{"compound": "Zr3AlC", "space_group": "Pm-3m", "method": "GGA-PBEsol", "ΔHf [eV/atom]": -0.6}
{"compound": "Mn2Pb", "space_group": "P63/mmc", "method": "HSE", "calculated energy gap [eV]": 0.0}
{"compound": "ordered Ga0.5Al0.5BN2", "space_group": "Amm2", "method": "GGA-PBEsol", "bulk elastic modulus [GPa]": 266}
{"compound": "BiSbS2Te", "space_group": "Cm", "method": "r2SCAN+D3(BJ)", "average electron effective mass [m_e]": 0.43}
{"compound": "Nb4AlSnC2", "space_group": "P-6m2", "method": "SCAN+rVV10", "remark": "doubtful: it includes the strain energy of another functional's geometry", "ΔHf [eV/atom]": -0.5}
{"compound": "ScZn2SbS3O3", "space_group": "P1", "method": "r2SCAN+rVV10", "average electron effective mass [m_e]": 1.03}
{"compound": "CsTaAs2", "space_group": "I-42d", "method": "HSE", "average volume per atom [Å^3/atom]": 39}
{"compound": "Zr2NiSn", "space_group": "P21/m", "method": "r²SCAN", "minimum optical phonon frequency ω_min at the Γ point (imaginary modes negative) [cm-1]": 66.91}
{"compound": "Au2AlBSe4", "space_group": "I-4", "method": "r2SCAN+D4", "remark": "doubtful", "hole effective mass (harmonic mean over directions) [m_e]": 0.309}
{"compound": "Cs2CoCl4F2", "space_group": "I4/mmm", "method": "HSE", "remark": "doubtful: the cell isn't fully relaxed", "net magnetization [Bohr magnetons per atom]": 0.1}
{"compound": "YAgCuIn", "space_group": "F-43m", "system": "at the lattice parameters of ScAgCuIn", "method": "SCAN", "density of states within about 0.2 eV of the Fermi energy [states/eV per atom]": 0.289, "average Fermi velocity [10⁵ m/s]": 7.803}
{"compound": "ordered K0.5Cs0.5LiS", "space_group": "P4mm", "method": "GGA-PBEsol", "bulk elastic modulus [GPa]": 22}
{"compound": "D019 WCo3", "method": "PBEsol+DMFT", "largest persistent d-electron local moment in the paramagnet [μB]": 0.236, "max. instantaneous d moment [μB]": 1.462, "QP mass enhancement": 1.519}
{"compound": "BeZn3S4", "space_group": "P-43m", "method": "r²SCAN", "minimum optical phonon frequency ω_min at the Γ point (imaginary modes negative) [cm-1]": 97.16, "average high-frequency dielectric constant": 5.317, "n∞ (orientational average)": 2.306, "birefringence (ne − no)": 0.000}
{"compound": "CaMgAsH", "space_group": "P4/nmm", "method": "GGA-PBEsol", "average electron effective mass [m_e]": 0.38}
{"compound": "Rb2Sc2F4BrCl3", "space_group": "I4mm", "method": "r2SCAN+D3(BJ)", "static dielectric constant κ": 7}